Calculated properties

Calculations on the reaction Hf(NMe2)4 → HfC8H24N4(H)* (in which the surface's O-H bond parts, with what it took from the surface in brackets; Hf(NMe2)4 = tetrakis(dimethylamido)hafnium) at a full inhibitor layer of dichlorodimethylsilane (bound by SiMe2Cl2 + H* → SiC2H6Cl* + HCl; 3.3 per nm²), less one molecule per cell, on amorphous HfO2 with 6.7 OH per nm² (1.19 nm² cell) with r2SCAN+rVV10 (remark: one patch of a glass that a learned potential made) yield a transition-state N–H distance (reacting atoms) of 1.30 Å and a transition-state O–H distance (reacting atoms) of 1.24 Å.